DFT results

Q: What does DFT (PBEsol) give for the (11-20) surface of Sc5C (space group R-3m) (4.9 Å film)?
A: The electronic density of states near the Fermi level (within about 0.2 eV) is 1.885 states/eV per atom.

As measured, K2ZnF4 (I4/mmm) has a = 4.058, c = 13.109 Å (K2NiF4 type).
Q: What does DFT (r2SCAN) give for K2ZnF4 (space group I4/mmm)?
A: The lattice parameter a is 4.047 angstrom and the c lattice constant is 13.04 angstrom.

Task: estimate the SOGGA result for a neutral Ga vacancy in Y2GaSnGe (space group P21/m) (30-atom cell, from the pure elements) (remark: doubtful: it includes the strain energy of another functional's geometry).
Answer: energy of formation 1.30 eV

Q: What does HISS give for Ni2ZnSn3Pb (space group Cm)?
A: The electronic density of states near the Fermi level (within about 0.4 eV) is 0.291 states/eV per atom and the E$_{mix}$ (ref. Ni$_{2}$ZnSn$_{4}$ and Ni$_{2}$ZnPb$_{4}$, both R$\bar{3}$m) is 12.44 meV per atom.

Task: estimate the MS-PBEl result for BaPbHgO$_{2}$Br$_{2}$ (space group Cm).
Answer: computed E$_{g}$^dir 3.093 eV

Q: What does DFT (PBEsol) give for Sc$_{10}$BC (space group C2/m)?
A: The mean nearest-neighbour (NN) distance of carbon for a coordination number of 6 is 2.250 angstrom and the mean nearest-neighbour (NN) distance of boron for a coordination number of 6 is 2.353 angstrom.

Task: estimate the HISS result for a (10$\bar{1}$0)-oriented surface of Mo$_{2}$GaC MAX phase (7.9 Å film).
Answer: electronic density of states near the Fermi level (within about 0.2 eV) 0.486 states/eV per atom

Task: estimate the vdW-DF-cx result for a neutral Cu-on-Al antisite in ScCu2Al (space group Fm-3m) (32-atom cell).
Answer: electronic density of states near the Fermi level (within about 0.4 eV) 0.449 states/eV per atom

Q: What does optB88-vdW give for a (110)-oriented film of Mg$_{4}$Ag$_{5}$Zn (about 9 Å thick) (remark: doubtful)?
A: The electronic density of states near the Fermi level (within about 0.2 eV) is 0.361 states/eV per atom.

Q: What does DFT-LDA give for NaAgIn$_{2}$Te$_{4}$ (space group I$\bar{4}$2m)?
A: The computed band-gap energy is 0.23 eV.

Q: What does BEEF-vdW give for a (010)-oriented surface of Cu$_{2}$In$_{2}$Sb (space group C2/m) (11.5 Å film)?
A: The vacuum work function is 4.53 eV.

Task: estimate the DFT (PBEsol) result for Sc substituting for Ti in TiSiC2 (space group Pmc21) (1 in 8).
Answer: substitutional energy 0.64 eV